Q: What does HSE06 give for Co on Zn's site in wurtzite ZnO (space group P63mc) (net spin 4 μB at charge +1 and 3 μB at charge 0)?
A: The ΔQ (+1/0) is 1.32 amu^½ Å and the max. atomic displacement, +1/0 is 0.12 Å.